DFT results

Task: estimate the r²SCAN result for an O atom (bonded to 3 In and 1 Zn; 2.76 Å from the defect) at an O vacancy holding one H (charge +1; as H on metal; the missing O was bonded to 3 In and 1 Zn; nearest metals Zn at 1.8 Å, In at 2.1 Å, In at 2.5 Å, In at 2.6 Å and Zn at 3.6 Å) in amorphous indium gallium zinc oxide with an atomic ratio of In:Ga:Zn = 3:1:2 (remark: not checked against measurements; a learned potential made the glass; without the cell's charged background, about 0.2 eV higher per unit of positive charge; with the core hole its sign may differ).
Answer: O 1s binding energy shift without final-state effects, relative to the O average in the defect-free film 0.29 eV and initial-state O 1s core-level binding energy shift relative to the same atom in the defect-free structure 0.06 eV

Task: estimate the r2SCAN on HSE06 geometries result for a vacancy of O in wurtzite ZnO in P63mc (charge +1, spin 1/2, about C3v symmetry, nucleus: Zn with 4 O at 1.96 to 2.01 Å, 5.26 Å from the atom with the most spin, mean of 3 alike) (remark: this charge is never the stable one).
Answer: ⁶⁷Zn quadrupolar coupling constant C<sub>Q</sub> 7.90 MHz and N↑ − N↓ in the atom's Voronoi cell 0.003 electrons